Simulation summary

When one NH3 molecule in amorphous GeSe2 (at one cell's bottleneck, centred 2.26 Å from the nearest atom of the undisturbed glass, closest contact H to Se 2.66 Å, at the transition state) is calculated with r²SCAN+rVV10 (remark: a learned potential made the glass; one of the path's saddles is unconfirmed, so the barrier may be too low; a lower path may be missing), the 7th highest harmonic frequency of the guest (host atoms fixed) is 430 1/cm, the 8th highest harmonic frequency of the guest (host atoms fixed) is 310 1/cm, the 9th highest harmonic frequency of the guest (host atoms fixed) is 240 1/cm, the 10th highest harmonic frequency of the guest (host atoms fixed) is 190 1/cm and the 11th highest harmonic frequency of the guest (host atoms fixed) is 160 1/cm.
We ran r²SCAN+rVV10 on one He atom in Y₂O₃ glass (energetically preferred site in one glass model, centered 1.78 Å from the nearest atom of the unperturbed network, closest approach He–O at 2.42 Å, guest at rest) (remark: a learned potential made the glass; bonds of the glass change; counted from a lower form of the glass) and found that its highest harmonic frequency of the guest (host atoms fixed) is 380 1/cm, its 2nd highest guest harmonic frequency in the frozen-host approximation is 250 1/cm and its harmonic wavenumber ν̃ of the 3rd highest guest mode in a rigid glass matrix is 180 1/cm.
When one H2O molecule in In₂O₃ glass (energetically preferred site in one glass model, centered 1.82 Å from the nearest atom of the unperturbed network, closest approach H–O at 1.30 Å, guest at rest) is calculated with r²SCAN+rVV10 (remark: a learned potential made the glass; for the intact gas, which may also react with the glass; a lower site may be missing), the highest harmonic frequency of the guest (host atoms fixed) is 1970 1/cm, the 2nd highest guest harmonic frequency in the frozen-host approximation is 1610 1/cm, the harmonic wavenumber ν̃ of the 3rd highest guest mode in a rigid glass matrix is 1350 1/cm, the 4th highest harmonic frequency of the guest (host atoms fixed) is 1280 1/cm, the 5th highest harmonic frequency of the guest (host atoms fixed) is 1250 1/cm and the 6th highest harmonic frequency of the guest (host atoms fixed) is 1100 1/cm.
We ran r²SCAN+rVV10 on one triplet O2 molecule in Sc₂O₃ glass (at one cell's bottleneck, in a ring of 4 Sc and 4 O atoms, centred 1.84 Å from the nearest atom of the undisturbed glass, closest contact O to O 2.08 Å, at the transition state) (remark: a learned potential made the glass; bonds of the glass change; the search can miss sites where the gas takes an electron or reacts; for the intact gas, which may also react with the glass; the gas is partly an ion, which semilocal DFT favours; some of the gas's spin passes to the glass; a lower path may be missing) and found that its highest harmonic frequency of the guest (host atoms fixed) is 900 1/cm, its 2nd highest guest harmonic frequency in the frozen-host approximation is 560 1/cm, its harmonic wavenumber ν̃ of the 3rd highest guest mode in a rigid glass matrix is 400 1/cm, its 4th highest harmonic frequency of the guest (host atoms fixed) is 370 1/cm and its 5th highest harmonic frequency of the guest (host atoms fixed) is 320 1/cm.
We ran r²SCAN+rVV10 on one H2O molecule in Hf₂Si₂O₅N₂ glass (energetically preferred site in one glass model, centered 2.15 Å from the nearest atom of the unperturbed network, closest approach H–O at 1.29 Å, guest at rest) (remark: a learned potential made the glass; for the intact gas, which may also react with the glass) and found that its highest harmonic frequency of the guest (host atoms fixed) is 3260 1/cm, its 2nd highest guest harmonic frequency in the frozen-host approximation is 1980 1/cm, its harmonic wavenumber ν̃ of the 3rd highest guest mode in a rigid glass matrix is 1590 1/cm, its 4th highest harmonic frequency of the guest (host atoms fixed) is 1130 1/cm, its 5th highest harmonic frequency of the guest (host atoms fixed) is 960 1/cm and its 6th highest harmonic frequency of the guest (host atoms fixed) is 680 1/cm.
We ran r²SCAN+rVV10 on one triplet O2 molecule in amorphous TiO2 (at one cell's bottleneck, centred 1.75 Å from the nearest atom of the undisturbed glass, closest contact O to O 2.00 Å, at the transition state) (remark: a learned potential made the glass; bonds of the glass change; the search can miss sites where the gas takes an electron or reacts; what the saddle joins is unconfirmed; the gas is partly an ion, which semilocal DFT favours; some of the gas's spin passes to the glass; a lower path may be missing; the top is approximate, as no saddle converged) and found that its highest harmonic frequency of the guest (host atoms fixed) is 1320 1/cm, its 2nd highest guest harmonic frequency in the frozen-host approximation is 490 1/cm, its harmonic wavenumber ν̃ of the 3rd highest guest mode in a rigid glass matrix is 360 1/cm, its 4th highest harmonic frequency of the guest (host atoms fixed) is 270 1/cm and its 5th highest harmonic frequency of the guest (host atoms fixed) is 220 1/cm.
We ran r²SCAN+rVV10 on one Ne atom in amorphous ZnSnO3 (at one cell's lowest site, centred 2.44 Å from the nearest atom of the undisturbed glass, closest contact Ne to O 2.53 Å, at rest) (remark: a learned potential made the glass; the energy may include a settling of the glass) and found that its highest harmonic frequency of the guest (host atoms fixed) is 240 1/cm, its 2nd highest guest harmonic frequency in the frozen-host approximation is 190 1/cm and its harmonic wavenumber ν̃ of the 3rd highest guest mode in a rigid glass matrix is 150 1/cm.
When one Kr atom in P-doped silica glass (PSG, atomic P/Si = 1/8, Si₃₂P₄O₇₄ supercell) (at one cell's bottleneck, in a ring of 9 Si, 1 P and 10 O atoms, centred 1.37 Å from the nearest atom of the undisturbed glass, closest contact Kr to O 2.73 Å, at the transition state) is calculated with r²SCAN+rVV10 (remark: the glass is a bond-switching model), the highest harmonic frequency of the guest (host atoms fixed) is 160 1/cm and the 2nd highest guest harmonic frequency in the frozen-host approximation is 110 1/cm.
When one NH3 molecule in borosilicate glass with a 4:15 molar ratio of boron to silicon (model composition Si₃₀B₈O₇₂) (energetically preferred site in one glass model, centered 2.13 Å from the nearest atom of the unperturbed network, closest approach N–B at 1.66 Å, guest at rest) is calculated with r²SCAN+rVV10 (remark: the glass is a bond-switching model), the 7th highest harmonic frequency of the guest (host atoms fixed) is 830 1/cm, the 8th highest harmonic frequency of the guest (host atoms fixed) is 820 1/cm, the 9th highest harmonic frequency of the guest (host atoms fixed) is 460 1/cm, the 10th highest harmonic frequency of the guest (host atoms fixed) is 270 1/cm, the 11th highest harmonic frequency of the guest (host atoms fixed) is 220 1/cm and the 12th highest harmonic frequency of the guest (host atoms fixed) is 210 1/cm.
We ran r²SCAN+rVV10 on one N2 molecule in As₂Se₃ glass (at the TS, bottleneck of one cell, d(center–nearest atom) = 2.17 Å in the unperturbed host, guest–host d_min = 2.96 Å for N···As) (remark: a learned potential made the glass; one of the path's saddles is unconfirmed, so the barrier may be too low; a lower path may be missing; the top is approximate, as no saddle converged) and found that its highest harmonic frequency of the guest (host atoms fixed) is 2420 1/cm, its 2nd highest guest harmonic frequency in the frozen-host approximation is 240 1/cm, its harmonic wavenumber ν̃ of the 3rd highest guest mode in a rigid glass matrix is 160 1/cm, its 4th highest harmonic frequency of the guest (host atoms fixed) is 130 1/cm and its 5th highest harmonic frequency of the guest (host atoms fixed) is 100 1/cm.
We ran r²SCAN+rVV10 on one H2O molecule in CaMgSi₂O₆ glass (energetically preferred site in one glass model, centered 2.16 Å from the nearest atom of the unperturbed network, closest approach H–O at 1.51 Å, guest at rest) (remark: a learned potential made the glass; bonds of the glass change; for the intact gas, which may also react with the glass) and found that its highest harmonic frequency of the guest (host atoms fixed) is 3650 1/cm, its 2nd highest guest harmonic frequency in the frozen-host approximation is 2670 1/cm, its harmonic wavenumber ν̃ of the 3rd highest guest mode in a rigid glass matrix is 1590 1/cm, its 4th highest harmonic frequency of the guest (host atoms fixed) is 1050 1/cm, its 5th highest harmonic frequency of the guest (host atoms fixed) is 820 1/cm and its 6th highest harmonic frequency of the guest (host atoms fixed) is 580 1/cm.
When one Xe atom in GeS₂ glass (energetically preferred site in one glass model, centered 2.87 Å from the nearest atom of the unperturbed network, closest approach Xe–S at 3.55 Å, guest at rest) is calculated with r²SCAN+rVV10 (remark: a learned potential made the glass), the highest harmonic frequency of the guest (host atoms fixed) is 70 1/cm, the 2nd highest guest harmonic frequency in the frozen-host approximation is 50 1/cm and the harmonic wavenumber ν̃ of the 3rd highest guest mode in a rigid glass matrix is 40 1/cm.
We ran r²SCAN+rVV10 on one Ne atom in TiSi₂O₆ glass (energetically preferred site in one glass model, centered 2.75 Å from the nearest atom of the unperturbed network, closest approach Ne–O at 2.86 Å, guest at rest) (remark: a learned potential made the glass; bonds of the glass change; counted from a lower form of the glass) and found that its highest harmonic frequency of the guest (host atoms fixed) is 120 1/cm, its 2nd highest guest harmonic frequency in the frozen-host approximation is 60 1/cm and its harmonic wavenumber ν̃ of the 3rd highest guest mode in a rigid glass matrix is 40 1/cm.
When one triplet O2 molecule in amorphous ZrO2 (at one cell's bottleneck, centred 0.95 Å from the nearest atom of the undisturbed glass, closest contact O to Zr 2.18 Å, at the transition state) is calculated with r²SCAN+rVV10 (remark: a learned potential made the glass; bonds of the glass change; the search can miss sites where the gas takes an electron or reacts; for the intact gas, which may also react with the glass; the gas reacts beyond the saddle; a structure isn't fully relaxed; the gas is partly an ion, which semilocal DFT favours; some of the gas's spin passes to the glass; the top is approximate, as no saddle converged), the highest harmonic frequency of the guest (host atoms fixed) is 970 1/cm, the 2nd highest guest harmonic frequency in the frozen-host approximation is 560 1/cm, the harmonic wavenumber ν̃ of the 3rd highest guest mode in a rigid glass matrix is 360 1/cm, the 4th highest harmonic frequency of the guest (host atoms fixed) is 350 1/cm and the 5th highest harmonic frequency of the guest (host atoms fixed) is 280 1/cm.
When one H2 molecule in LaAlO₃ glass (energetically preferred site in one glass model, centered 2.4 Å from the nearest atom of the unperturbed network, closest approach H–O at 2.29 Å, guest at rest) is calculated with r²SCAN+rVV10 (remark: a learned potential made the glass), the highest harmonic frequency of the guest (host atoms fixed) is 4100 1/cm, the 2nd highest guest harmonic frequency in the frozen-host approximation is 1020 1/cm, the harmonic wavenumber ν̃ of the 3rd highest guest mode in a rigid glass matrix is 740 1/cm, the 4th highest harmonic frequency of the guest (host atoms fixed) is 480 1/cm, the 5th highest harmonic frequency of the guest (host atoms fixed) is 410 1/cm and the 6th highest harmonic frequency of the guest (host atoms fixed) is 160 1/cm.